Calculated properties

crystal  space group  theory  remark  energy relative to the composition-weighted average of Sn3Ge3Pb2 and Sn3C3Pb2 in their R3m forms [meV atom⁻¹]
CGe2Pb2Sn3  #160  GGA-PBEsol  doubtful: the cell and its end members may not have kept one structure  149.1